4H-SiC (space group P63mc), diffusion of interstitial Ge, path: the lowest for long-range travel within one plane, charge 0 by PBEsol (remark: a rival form or path lies close; not checked against measurements) => lowest principal value of the elastic dipole difference, saddle point minus orientation-averaged ground state (positive = expansive) -18.1 eV, middle eigenvalue of ΔP = P_saddle − ⟨P_ground state⟩, with ⟨ ⟩ the average over orientations (positive for lattice expansion) -2.7 eV, largest principal value of the saddle-point elastic dipole tensor relative to the orientationally averaged ground-state dipole tensor (positive for lattice expansion) 4.8 eV
hexagonal La2O3, diffusion of interstitial K, path: the lowest for long-range travel within one plane, charge +1 by PBEsol (remark: not checked against measurements) => lowest principal value of the elastic dipole difference, saddle point minus orientation-averaged ground state (positive = expansive) -1.9 eV, middle eigenvalue of ΔP = P_saddle − ⟨P_ground state⟩, with ⟨ ⟩ the average over orientations (positive for lattice expansion) 4.4 eV, largest principal value of the saddle-point elastic dipole tensor relative to the orientationally averaged ground-state dipole tensor (positive for lattice expansion) 26.2 eV
wurtzite AlN, diffusion of interstitial K, path: the lowest for long-range travel within one plane, charge +1 by PBEsol (remark: depends on the cell's size; a rival form or path lies close; not checked against measurements) => lowest principal value of the elastic dipole difference, saddle point minus orientation-averaged ground state (positive = expansive) -5.4 eV, middle eigenvalue of ΔP = P_saddle − ⟨P_ground state⟩, with ⟨ ⟩ the average over orientations (positive for lattice expansion) 11.4 eV, largest principal value of the saddle-point elastic dipole tensor relative to the orientationally averaged ground-state dipole tensor (positive for lattice expansion) 12.8 eV
θ-TaN, diffusion of interstitial C, path: the lowest for long-range travel by PBEsol (remark: a rival form or path lies close; a doubtful electronic state; not checked against measurements) => lowest principal value of the elastic dipole difference, saddle point minus orientation-averaged ground state (positive = expansive) -20.9 eV, middle eigenvalue of ΔP = P_saddle − ⟨P_ground state⟩, with ⟨ ⟩ the average over orientations (positive for lattice expansion) 0.5 eV, largest principal value of the saddle-point elastic dipole tensor relative to the orientationally averaged ground-state dipole tensor (positive for lattice expansion) 9.4 eV
α-Ti (space group P63/mmc), Ti migration by the vacancy mechanism, path: a nearest-neighbour hop in the basal plane by RPBE (remark: the same calculation in PBEsol missed its lab check) => lowest principal value of the elastic dipole difference, saddle point minus orientation-averaged ground state (positive = expansive) -6.2 eV, middle eigenvalue of ΔP = P_saddle − ⟨P_ground state⟩, with ⟨ ⟩ the average over orientations (positive for lattice expansion) -1.2 eV, largest principal value of the saddle-point elastic dipole tensor relative to the orientationally averaged ground-state dipole tensor (positive for lattice expansion) 4.4 eV
monoclinic Ga2O3, diffusion of interstitial Zn, path: the lowest for long-range travel along one line, charge +2 by HSE06 (remark: a rival form or path lies close; an unconfirmed saddle; not checked against measurements) => lowest principal value of the elastic dipole difference, saddle point minus orientation-averaged ground state (positive = expansive) -14.9 eV, middle eigenvalue of ΔP = P_saddle − ⟨P_ground state⟩, with ⟨ ⟩ the average over orientations (positive for lattice expansion) -2.8 eV, largest principal value of the saddle-point elastic dipole tensor relative to the orientationally averaged ground-state dipole tensor (positive for lattice expansion) 4.7 eV
monoclinic ZrO2, diffusion of interstitial H, path: the lowest for long-range travel within one plane, charge +1 by r2SCAN (remark: a rival form or path lies close; not checked against measurements) => lowest principal value of the elastic dipole difference, saddle point minus orientation-averaged ground state (positive = expansive) -3.9 eV, middle eigenvalue of ΔP = P_saddle − ⟨P_ground state⟩, with ⟨ ⟩ the average over orientations (positive for lattice expansion) 1.9 eV, largest principal value of the saddle-point elastic dipole tensor relative to the orientationally averaged ground-state dipole tensor (positive for lattice expansion) 6.6 eV
ZnGaInO4 (space group P2/m), diffusion of interstitial Fe, with its cations ordered, path: the lowest for long-range travel along one line, charge +3 by HSE06 (remark: the supercell may bias an open shell's anisotropy; not checked against measurements) => lowest principal value of the elastic dipole difference, saddle point minus orientation-averaged ground state (positive = expansive) -3.8 eV, middle eigenvalue of ΔP = P_saddle − ⟨P_ground state⟩, with ⟨ ⟩ the average over orientations (positive for lattice expansion) 0.9 eV, largest principal value of the saddle-point elastic dipole tensor relative to the orientationally averaged ground-state dipole tensor (positive for lattice expansion) 6.8 eV
B1 TiC, diffusion of the N_C-V_C complex, path: the lowest for long-range travel by r2SCAN (remark: a rival form or path lies close; not checked against measurements) => lowest principal value of the elastic dipole difference, saddle point minus orientation-averaged ground state (positive = expansive) 6.5 eV, middle eigenvalue of ΔP = P_saddle − ⟨P_ground state⟩, with ⟨ ⟩ the average over orientations (positive for lattice expansion) 9.5 eV, largest principal value of the saddle-point elastic dipole tensor relative to the orientationally averaged ground-state dipole tensor (positive for lattice expansion) 24.9 eV
ZrSiO4 (space group I41/amd), Na migration by the interstitial mechanism, path: the lowest for long-range travel along one line, charge +1 by HSE06 (remark: not checked against measurements) => lowest principal value of the elastic dipole difference, saddle point minus orientation-averaged ground state (positive = expansive) -1.4 eV, middle eigenvalue of ΔP = P_saddle − ⟨P_ground state⟩, with ⟨ ⟩ the average over orientations (positive for lattice expansion) 1.1 eV, largest principal value of the saddle-point elastic dipole tensor relative to the orientationally averaged ground-state dipole tensor (positive for lattice expansion) 2.1 eV
anatase TiO2, diffusion of interstitial Na, path: the lowest for long-range travel, charge +1 by PBEsol (remark: not checked against measurements) => lowest principal value of the elastic dipole difference, saddle point minus orientation-averaged ground state (positive = expansive) -6.8 eV, middle eigenvalue of ΔP = P_saddle − ⟨P_ground state⟩, with ⟨ ⟩ the average over orientations (positive for lattice expansion) 4.9 eV, largest principal value of the saddle-point elastic dipole tensor relative to the orientationally averaged ground-state dipole tensor (positive for lattice expansion) 9.3 eV
bcc Mo, diffusion of the In_Mo-V_Mo complex, path: the lowest for long-range travel by r2SCAN (remark: the same calculation in PBEsol missed its lab check) => lowest principal value of the elastic dipole difference, saddle point minus orientation-averaged ground state (positive = expansive) -3.0 eV, middle eigenvalue of ΔP = P_saddle − ⟨P_ground state⟩, with ⟨ ⟩ the average over orientations (positive for lattice expansion) 0.7 eV, largest principal value of the saddle-point elastic dipole tensor relative to the orientationally averaged ground-state dipole tensor (positive for lattice expansion) 4.2 eV
cubic BN, diffusion of interstitial Co, path: the lowest for long-range travel, charge 0 by HSE06 (remark: a rival form or path lies close; not checked against measurements) => lowest principal value of the elastic dipole difference, saddle point minus orientation-averaged ground state (positive = expansive) -18.3 eV, middle eigenvalue of ΔP = P_saddle − ⟨P_ground state⟩, with ⟨ ⟩ the average over orientations (positive for lattice expansion) -8.1 eV, largest principal value of the saddle-point elastic dipole tensor relative to the orientationally averaged ground-state dipole tensor (positive for lattice expansion) 17.9 eV
alpha-Al2O3 (space group R-3c), Si migration by the interstitial mechanism, path: the lowest for long-range travel, charge +4 by HSE06 (remark: depends on the cell's size; a rival form or path lies close; not checked against measurements) => lowest principal value of the elastic dipole difference, saddle point minus orientation-averaged ground state (positive = expansive) 1.3 eV, middle eigenvalue of ΔP = P_saddle − ⟨P_ground state⟩, with ⟨ ⟩ the average over orientations (positive for lattice expansion) 9.7 eV, largest principal value of the saddle-point elastic dipole tensor relative to the orientationally averaged ground-state dipole tensor (positive for lattice expansion) 17.3 eV
fcc Ir, diffusion of the Mo_Ir-V_Ir complex, path: the lowest for long-range travel by r2SCAN (remark: a rival form or path lies close; the same calculation in PBEsol missed its lab check) => lowest principal value of the elastic dipole difference, saddle point minus orientation-averaged ground state (positive = expansive) 2.4 eV, middle eigenvalue of ΔP = P_saddle − ⟨P_ground state⟩, with ⟨ ⟩ the average over orientations (positive for lattice expansion) 2.6 eV, largest principal value of the saddle-point elastic dipole tensor relative to the orientationally averaged ground-state dipole tensor (positive for lattice expansion) 18.1 eV
Al (space group Fm-3m), diffusion of the Pd_Al-V_Al complex, path: the lowest for long-range travel by r2SCAN (remark: a rival form or path lies close; the same calculation in PBEsol missed its lab check) => lowest principal value of the elastic dipole difference, saddle point minus orientation-averaged ground state (positive = expansive) -1.2 eV, middle eigenvalue of ΔP = P_saddle − ⟨P_ground state⟩, with ⟨ ⟩ the average over orientations (positive for lattice expansion) 3.6 eV, largest principal value of the saddle-point elastic dipole tensor relative to the orientationally averaged ground-state dipole tensor (positive for lattice expansion) 5.8 eV